Calculated properties

CH2OH adsorbed on Ru(0001) by r2SCAN+rVV10//rev-vdW-DF2 (remark: the same calculation in rev-vdW-DF2 missed its lab check) → formation energy (gas-phase references: CH4, H2O, H2) 0.74 eV
Mo(CH2CHCHCH)* on Mo(110) by rev-vdW-DF2 (remark: this method missed its lab check) → reaction energy of formation from solid molybdenum, gaseous CH4 and gaseous H2 3.32 eV
N on O's site in amorphous InGaZnO4 of low density (5.53 g/cm³), at an O site originally bonded to Ga at 1.88 Å, Zn at 1.99 Å, Ga at 2.02 Å, In at 2.31 Å, Fermi level at the conduction band minimum, against ½N2 and ½O2 by hybrid DFT (HSE06) (remark: a learned potential made the glass; not checked against measurements, and a related check on crystals missed; a single hole may be bound too weakly; one site in one model) → formation energy of the defect in the 0 charge state 4.87 eV